clean In2O3(111), bixbyite (D5_3) structure, reaction In* + TiCl4(g) → [1 Ti in In's place, with 1 Cl adsorbed]* + InCl3(g) at a top In atom (originally bonded to 5 O), 1.78 nm² supercell | HSE06-D3(BJ)//r2SCAN+rVV10 (remark: not checked against measurements) | conversion-step reaction energy (negative = exothermic): -2.07 eV
bare (100) facet of MgO, reaction Mg* + ZrCl4(g) → [1 Zr in Mg's place, with 2 Cl adsorbed]* + MgCl2(g) at a top Mg atom (originally bonded to 5 O), 1.41 nm² supercell | ωB97M-V//r2SCAN+rVV10 (remark: not checked against measurements) | conversion-step reaction energy (negative = exothermic): -1.36 eV